First-principles data

With PBEsol+DMFT, we obtain for In substituting for Ni in BaNi2As2O8 (R-3) (1 in 8) a maximum dynamically screened moment of a d shell in the paramagnetic state of 1.888 μB and a largest instantaneous d-shell magnetic moment of 1.921 μB.
With PBEsol, we obtain for the (0001) surface plane of rhombohedral Fe4CoAl2 (R-3m, no. 166) (5.8 Å thick layer) a surface energy of 3.17 J/m².
Calculations on trigonal ordered InP0.5As0.25Sb0.25 (P3m1, no. 156) with r²SCAN0 (remark: doubtful: the k-mesh, or the interpolation on it, may be too coarse) yield a computed width of the largest electronic gap close to EF of 1.017 eV and a computed E_gap (HOMO-LUMO) of 1.017 eV.
Calculations on YbPt2B (P6222) with PBEsol yield a N(E) within ~0.4 eV of EF of 3.998 states/eV per atom.